- wurtzite GaN in P63mc, Be on Ga's site next to a vacancy of Ga, charge -1, spin 3/2, about C1 symmetry, nucleus: N with 1 Be at 1.76 Å and 2 Ga at 1.93 Å, with the most spin: PBEsol on HSE06 geometries isotropic ¹⁴N hfcc 7.44 MHz, nitrogen-14 anisotropic hyperfine parameter (A∥ − a)/2 11.2 MHz, quadrupolar coupling constant C_Q for nitrogen-14 3.50 MHz, Voronoi spin population of the atom 0.756 electrons